compound & space group & method & remark & heat of formation [eV per atom] \\
\hline
Sc2Co3Si & P63/mmc & GGA-PBEsol & - & -0.67 \\
Zn$_{3}$S$_{2}$Te & P6$_{3}$mc & GGA-PBEsol & - & -0.61 \\
Lu4Sc2IrO12 & P1 & HSE06 hybrid DFT & doubtful: it includes the strain energy of another functional's geometry & -3.04 \\
Ti4S4Se3Te & P3m1 & rev-vdW-DF2 & - & -1.26 \\